We ran HSE06+D3 on Cu₂InBSe₄ (I4̄) and found that its net magnetic moment μ is 0.00 Bohr magnetons per atom.
We ran r2SCAN+rVV10, with faces that a learned potential relaxed and DFT didn't on Er4PdHg (F-43m) (face: (1 0 0)) and found that its E_form of a 5 nm particle from MLFF-relaxed slabs not re-relaxed in DFT is -0.341 eV atom⁻¹.
We ran r2SCAN+rVV10 on Y₇ScO₁₂ (C2/c) and found that its ρ is 4.95 g/cm3, its ΔE vs. competing phases is 14 meV/atom and its atomization energy per atom is 7.35 eV atom⁻¹.
When Al on the Si site in BeCdSi₂As₄ (I4̄) is calculated with a hydrogen-like model (on r2SCAN's band mass) (remark: a hydrogen-like estimate), the acceptor transition level relative to the valence band maximum is 0.03 eV and the distance of the deepest charge transition level from the closer band edge is 0.03 eV.
We ran PBEsol on Zr₁₅N₁₆ (P1̄) and found that its volume per atom is 12.1 A^3/atom.
When NiWO4 (P2/c) is calculated with r2SCAN+U, the elastic shear modulus is 75 GPa and the Young modulus is 196 GPa.
When the (010) Nb₃GaC surface (Cmcm) is calculated with r2SCAN, the surface energy per unit area is 2.45 J/m^2.
We ran r2SCAN, against HSE06's band edges on Cu at an interstitial site in Ca₃Ta₂O₈ (I4₁/a) and found that its depth of the donor charge transition level from the CBM is 1.07 eV, its acceptor transition level relative to the valence band maximum is 4.76 eV and its distance of the deepest charge transition level from the closer band edge is 1.85 eV.
When Hf5Ge3 (P63/mcm) (no spin) is calculated with r2SCAN, the ΔH_f is -0.74 eV atom⁻¹.
We ran r2SCAN on Ti₅Cu (Cmmm) and found that its net magnetic moment μ is 0.00 Bohr magnetons per atom.
We ran PBEsol on a single rhodium impurity atom in ScHfN₂ (R3̄m) and found that its enthalpy of dissolution per Rh atom is 2.51 eV, its enthalpy of dissolution per Rh atom at saturation is 2.72 eV and its V(cell with one Rh solute) − V(pristine cell) is -0.4 Å3.
When the (001) surface of Sr3SiO (Pnma) is calculated with r2SCAN+rVV10, the surface energy per unit area is 0.79 J/m^2.